Computed values

With r²SCAN, we obtain for Mn5Fe (space group C2/m) a Drude plasma energy ħΩ_p of 3.18 eV, an rms Fermi velocity ⟨v_F²⟩^(1/2) of 2.79 ×10⁵ m/s, a bulk resistivity × electron mean free path of 14.9 ×10⁻¹⁶ Ω m², a minimum plasma frequency of 2.38 eV, a largest intraband plasma frequency of 3.88 eV and a resistivity–mean free path product along the best axis of 11.4 ×10⁻¹⁶ Ω m². With r²SCAN+rVV10, we obtain for thallium hexachlorostannate (space group Fm-3m, no. 225) a number of 3p electrons per chlorine atom in filled states of 5.4 and a barycentre of the filled part of the Cl 3p band referenced to the valence band edge E$_v$ of -1.38 eV. With r²SCAN, we obtain for PdCo$_3$Sc$_2$ (space group P6$_3$/mmc, no. 194) a shortest Co–Co bond length of 2.36 angstrom, a first-neighbor distance r(Co–Pd) of 2.62 angstrom and a first-neighbor distance r(Sc–Co) of 2.84 angstrom. Calculations on FeCaPoO$_6$ (space group P-31c, no. 163) with r²SCAN+U yield an electric field gradient V$_{zz}$ at Po of 20.0 ×10²¹ V/m², an asymmetry parameter of the electric field gradient at Po of 0.20, an electric field gradient V$_{zz}$ at O of 12.4 ×10²¹ V/m², an asymmetry parameter of the electric field gradient at O of 0.44, a size of the O NMR quadrupolar coupling C$_Q$ of 7.68 MHz and a highest NQR transition frequency for O of 2.22 MHz.